First-principles data

At the DFT-PBEsol level, hexagonal Au3Ge (P63/mmc) shows a V/N of 17.3 Å^3/atom. At the DFT-PBEsol level, tetragonal Hf7Ru (I4/mmm) shows a V/N of 19.9 Å^3/atom. At the TPSS level, tetragonal Fe2ZnSi (P4/mmm) ([001] axis strained uniaxially by +3%) shows a DOS within ~0.2 eV of E_F of 0.938 states/eV per atom, a ⟨v_F⟩ of 2.692 10⁵ m/s, a degree of spin polarisation around E_F of -64.25 % and a largest atomic spin magnetic moment of 0.799 μB. According to SOGGA, tetragonal Ti2Cu3 (P4/nmm) (+3.38% shear, axes [100] and [001]) has a DOS within ~0.2 eV of E_F of 0.486 states/eV per atom, a degree of spin polarisation around E_F of -5.47 % and a largest atomic spin magnetic moment of 0.242 μB. According to r²SCAN+rVV10, Fe2Sb3 (R-3c) (+1.5% biaxial strain in the (0001) plane, other dimensions held) (remark: doubtful) has a local orbital moment on the most magnetic species of 0.097 μB, a strain-induced change in total energy of 3.536 meV atom⁻¹ and an avg. in-plane stress (+ = tension) of 1.814 GPa. According to optPBE-vdW, rhombohedral MgBi2Te4 (R-3m) has a V/N of 33.9 Å^3/atom. At the DFT-PBEsol level, cubic NbFe2 (Fd-3m) shows a DOS within ~0.2 eV of E_F of 1.367 states/eV per atom, a degree of spin polarisation around E_F of -2.82 %, a VRH shear modulus G of 110.6 GPa, a VRH Young's modulus of 282.0 GPa, an elastic constant C11 of 327.0 GPa and an elastic constant C12 of 149.8 GPa. At the DFT-PBEsol level, tetragonal Cs2SH2Br4 (I4/mmm) shows an electron band mass of 0.53 m_0. According to OFR2, trigonal Co5Cu4Ge2Sb (P3m1) has a magnetic moment per atom of 0.42 μB per atom. According to DFT (r2SCAN), Ga2Al2P3Sb (Cm) (remark: doubtful) has an electron band mass of 0.32 m_0. At the DFT (r2SCAN) level, tetragonal Lu2Pd3ZnSi4 (P-4m2) shows an enthalpy of formation of -0.76 eV per atom. At the DFT (r2SCAN) level, In2Al3AsSb4 (R3m) (on the lattice of In2Ga3AsSb4) shows a mean NN distance of 2.635 Å and an avg. NN distance at the Al site (4 neighbors) of 2.658 Å. At the DFT-PBEsol level, Ni8Ga (I4/mmm) shows a bulk modulus of 221 GPa. According to rev-vdW-DF2, V3SeS (Cmcm) (remark: doubtful) has a DOS within ~0.2 eV of E_F of 0.668 states/eV per atom. At the PET-MAD-S 1.6 (machine-learned potential) level, monoclinic Tl3Ga5C6 (Pm) shows an enthalpy of formation of 0.96 eV per atom. According to DFT-PBEsol, In2Zr2Se3S3 (Pm) (remark: without LO-TO splitting) has a highest-frequency Γ mode without LO–TO splitting of 279 cm^-1. At the SOGGA level, monoclinic HfCo3Si4 (Pm) (remark: doubtful: it includes the strain energy of another functional's geometry) shows an enthalpy of formation of -0.57 eV per atom. According to DFT (r2SCAN), rhombohedral Y4PdNi2Zn (R-3m) has a DOS within ~0.2 eV of E_F of 0.690 states/eV per atom, a VRH shear modulus G of 32.14 GPa, a VRH Young's modulus of 85.55 GPa, an elastic constant C11 of 127.5 GPa, an elastic constant C12 of 62.63 GPa and an elastic constant C13 of 63.22 GPa. At the DFT (LDA) level, tetragonal NpCuSbO (P4/nmm) shows a magnetic moment per atom of 0.81 μB per atom. According to DFT (r2SCAN), trigonal Ir2Co7Ni (P3m1) (under an applied pressure of 10 GPa) has a magnetic moment per atom of 1.41 μB per atom. According to DFT-PBEsol, monoclinic SrPb2SnTe3S (Pm) (fixed CaPb2SnTe3S cell) (remark: doubtful) has an electron band mass of 0.16 m_0. At the SevenNet-l3i5 (machine-learned potential) level, tetragonal Mn2CoSi (I4/mmm) shows a lowest zone-center optical phonon frequency (negative if imaginary) of 158.3 cm^-1. According to DFT-PBEsol, HfPo (P63/mmc) (remark: doubtful) has a ⟨v_F⟩ of 4.011 10⁵ m/s. At the LDA+SOC level, orthorhombic PtSi2 (Pnnm) (fixed PtGe2 cell) shows a DOS within ~0.2 eV of E_F of 0.395 states/eV per atom. At the DFT (r2SCAN) level, monoclinic TaCu5 (C2/m) shows an enthalpy of formation of 0.11 eV per atom. According to DFT-PBEsol, monoclinic Ga2AlAs3 (Cm) has a theoretical band-gap energy of 0.72 eV. According to DFT (LDA), monoclinic C10H10Br2N2Pd (C2/m) ((100) biaxial strain, ε = -3%) (remark: doubtful) has an electron band mass of 1.93 m_0. At the hybrid DFT (HSE06) level, rhombohedral SrB2S4 (R-3) shows a theoretical band-gap energy of 4.03 eV. At the optB88-vdW level, TiMoCN (P4/mmm) (on the lattice of TiZrCN) shows a theoretical band-gap energy of 0.00 eV. At the DFT (LDA) level, orthorhombic NaSe (Cmce) (remark: doubtful: it relaxed to a cell whose proportions differ from the given one's by over 8%) shows a bulk modulus of 31 GPa. According to DFT-PBEsol, Ca2CrRh3 (R-3m) has a DOS within ~0.4 eV of E_F of 0.765 states/eV per atom and a largest atomic spin magnetic moment of 2.207 μB. At the DFT (r2SCAN) level, hexagonal LaPt (P63/mmc) shows a theoretical band-gap energy of 0.00 eV. As measured, LaPt (Cmcm) has a band gap of 0 eV (a metal, no gap).